Crystal & System & Method & Remark & Reaction energy to the adsorbed products, relative to the separated reactants [eV] & Overall energy change of reaction from isolated reactants to isolated products [eV] & Energy required to desorb the gaseous product [eV] \\
\hline
amorphous HfO2 film surface with an areal OH density of 6.7/nm² & reaction C8H18O3P* + H2O → OctPO3H2 + OH* at a full inhibitor layer of octylphosphonic acid (bound by OctPO3H2 + OH* → PC8H17O3* + H* + H2O; 5.0 per nm²), 1.19 nm² surface unit cell & optB88-vdW//r2SCAN+rVV10 & r2SCAN+rVV10 missed its lab check on layers' densities and losses; one patch of a glass that a learned potential made; other bonds change too & 0.09 & 1.97 & 1.88 \\